Computed values

| Formula | Symmetry | Case | Theory | Mean atomic volume [Å^3/atom] |
|---|---|---|---|---|
| Sc2HfO | Cmmm, #65 | - | BEEF-vdW | 17 |
| TaNi2In | Fm-3m, #225 | - | PET-OMAD-S (machine-learned potential) | 14 |
| ε1-Cu3Ge | Pmmn, #59 | [001] axis strained uniaxially by -0.5% | DFT-r2SCAN | 12 |
| In4NAs2Bi | R3m | - | PET-OMAD-S (machine-learned potential) | 27 |